First-principles data

| Crystal | Symmetry | Method | Result |
|---|---|---|---|
| Na2SrZn2O4 | C2/m, no. 12 | r2SCAN | mean Bader charge on sodium atoms 0.87 e; mean Bader charge on strontium atoms 1.54 e; mean Bader charge on zinc atoms 1.15 e; mean Bader charge on oxygen atoms -1.39 e |
| Ag5In | Cmmm, no. 65 | r2SCAN | mean Bader charge on silver atoms -0.09 e; mean Bader charge on indium atoms 0.45 e |
| Ca6GeO8 | Fm-3m, no. 225 | r2SCAN | mean Bader charge on calcium atoms 1.54 e; mean Bader charge on germanium atoms 2.41 e; mean Bader charge on oxygen atoms -1.46 e |
| TlTaOBr4 | C2, no. 5 | r2SCAN+rVV10 | mean Bader charge on thallium atoms 0.71 e; mean Bader charge on tantalum atoms 2.60 e; mean Bader charge on oxygen atoms -1.17 e; mean Bader charge on bromine atoms -0.53 e |
| BaFeCoAs2 | I-4m2 | r2SCAN | mean Bader charge on barium atoms 1.32 e; mean Bader charge on iron atoms 0.57 e; mean Bader charge on cobalt atoms 0.22 e; mean Bader charge on arsenic atoms -1.05 e |
| YNiRuGe2 | I-4m2, no. 119 | r2SCAN | mean Bader charge on yttrium atoms 1.74 e; mean Bader charge on nickel atoms -0.25 e; mean Bader charge on ruthenium atoms -0.66 e; mean Bader charge on germanium atoms -0.42 e |
| K3Li2RuF9 | P-3m1, no. 164 | r2SCAN | mean Bader charge on potassium atoms 0.90 e; mean Bader charge on lithium atoms 0.92 e; mean Bader charge on ruthenium atoms 2.17 e; mean Bader charge on fluorine atoms -0.74 e |
| RhPtIn2 | P4/mmm, no. 123 | r2SCAN | mean Bader charge on rhodium atoms -0.56 e; mean Bader charge on platinum atoms -0.99 e; mean Bader charge on indium atoms 0.78 e |
| magnesium hexafluoroantimonate (MgSb2F12) | C2, no. 5 | r2SCAN+rVV10 | mean Bader charge on magnesium atoms 1.81 e; mean Bader charge on antimony atoms 3.40 e; mean Bader charge on fluorine atoms -0.72 e |
| K3NpMo2O10 | P-1, no. 2 | r2SCAN+U | mean Bader charge on potassium atoms 0.88 e; mean Bader charge on neptunium atoms 2.72 e; mean Bader charge on molybdenum atoms 2.73 e; mean Bader charge on oxygen atoms -1.08 e |
| CaMg2WO6 | R3 | r2SCAN | mean Bader charge on calcium atoms 1.60 e; mean Bader charge on magnesium atoms 1.76 e; mean Bader charge on tungsten atoms 3.15 e; mean Bader charge on oxygen atoms -1.38 e |
| NaEuCoH6 | F-43m, no. 216 | r2SCAN | mean Bader charge on sodium atoms 0.85 e; mean Bader charge on europium atoms 1.54 e; mean Bader charge on cobalt atoms 0.36 e; mean Bader charge on hydrogen atoms -0.46 e |
| Tl2CoBr4 | P21/m, no. 11 | r2SCAN+U+rVV10 | mean Bader charge on thallium atoms 0.71 e; mean Bader charge on cobalt atoms 1.05 e; mean Bader charge on bromine atoms -0.62 e |
| ScPdPtGa | F-43m, no. 216 | r2SCAN | mean Bader charge on scandium atoms 1.66 e; mean Bader charge on palladium atoms -0.71 e; mean Bader charge on platinum atoms -1.38 e; mean Bader charge on gallium atoms 0.42 e |
| Y2Pd4InAl | P-3m1, no. 164 | r2SCAN | mean Bader charge on yttrium atoms 1.77 e; mean Bader charge on palladium atoms -1.28 e; mean Bader charge on indium atoms 0.31 e; mean Bader charge on aluminum atoms 1.26 e |
| Sr3V2O6 | P-1, no. 2 | r2SCAN+U | mean Bader charge on strontium atoms 1.57 e; mean Bader charge on vanadium atoms 1.84 e; mean Bader charge on oxygen atoms -1.40 e |
| BaCu2Au3 | P6/mmm | r2SCAN | mean Bader charge on barium atoms 1.35 e; mean Bader charge on copper atoms 0.16 e; mean Bader charge on gold atoms -0.56 e |
| YGaGe | P3m1, no. 156 | r2SCAN | mean Bader charge on yttrium atoms 1.61 e; mean Bader charge on gallium atoms -0.50 e; mean Bader charge on germanium atoms -1.12 e |
| double perovskite NaBa2IO6 | - | r2SCAN | mean Bader charge on sodium atoms 0.88 e; mean Bader charge on barium atoms 1.62 e; mean Bader charge on iodine atoms 3.62 e; mean Bader charge on oxygen atoms -1.29 e |
| Sc2MgAu3 | P-3m1, no. 164 | r2SCAN | mean Bader charge on scandium atoms 1.66 e; mean Bader charge on magnesium atoms 1.59 e; mean Bader charge on gold atoms -1.64 e |
| Ca2Pd3AlSi4 | P-4m2, no. 115 | r2SCAN | mean Bader charge on calcium atoms 1.40 e; mean Bader charge on palladium atoms -1.18 e; mean Bader charge on aluminum atoms 1.76 e; mean Bader charge on silicon atoms -0.26 e |
| Hg5N4 | C2/m, no. 12 | r2SCAN+rVV10 | mean Bader charge on mercury atoms 0.03 e; mean Bader charge on nitrogen atoms -0.03 e |
| Sr3AlHO4 | I4/mcm, no. 140 | r2SCAN | mean Bader charge on strontium atoms 1.56 e; mean Bader charge on aluminum atoms 2.53 e; mean Bader charge on oxygen atoms -1.62 e; mean Bader charge on hydrogen atoms -0.73 e |
| K2Pt(CN)4I2 | P21/c | r2SCAN | mean Bader charge on potassium atoms 0.89 e; mean Bader charge on platinum atoms 0.74 e; mean Bader charge on carbon atoms 0.88 e; mean Bader charge on nitrogen atoms -1.42 e; mean Bader charge on iodine atoms -0.18 e |
| LaIrGeN | P4/nmm, no. 129 | r2SCAN | mean Bader charge on lanthanum atoms 1.83 e; mean Bader charge on iridium atoms -0.84 e; mean Bader charge on germanium atoms 0.73 e; mean Bader charge on nitrogen atoms -1.72 e |
| Tl3PaI2Cl6 | C2/m | r2SCAN+rVV10 | mean Bader charge on thallium atoms 0.70 e; mean Bader charge on protactinium atoms 2.65 e; mean Bader charge on iodine atoms -0.60 e; mean Bader charge on chlorine atoms -0.60 e |
| Cs2U(BO3)2 | R-3m, no. 166 | r2SCAN+U | mean Bader charge on cesium atoms 0.86 e; mean Bader charge on uranium atoms 2.69 e; mean Bader charge on boron atoms 2.40 e; mean Bader charge on oxygen atoms -1.54 e |
| C15H20O3 | P-1, no. 2 | r2SCAN+rVV10 | mean Bader charge on carbon atoms 0.16 e; mean Bader charge on hydrogen atoms 0.06 e; mean Bader charge on oxygen atoms -1.19 e |
| Hf2NiSi3 | Fmmm, no. 69 | r2SCAN | mean Bader charge on hafnium atoms 1.63 e; mean Bader charge on nickel atoms -1.38 e; mean Bader charge on silicon atoms -0.62 e |
| Cd5SeS4 | R3m | r2SCAN+rVV10 | mean Bader charge on cadmium atoms 0.91 e; mean Bader charge on selenium atoms -0.81 e; mean Bader charge on sulfur atoms -0.93 e |
| NaTl2GaI4 | P2/m | r2SCAN+rVV10 | mean Bader charge on sodium atoms 0.87 e; mean Bader charge on thallium atoms 0.58 e; mean Bader charge on gallium atoms 0.56 e; mean Bader charge on iodine atoms -0.65 e |
| HfFe4B2 | P42/mnm, no. 136 | r2SCAN | mean Bader charge on hafnium atoms 1.71 e; mean Bader charge on iron atoms 0.06 e; mean Bader charge on boron atoms -0.97 e |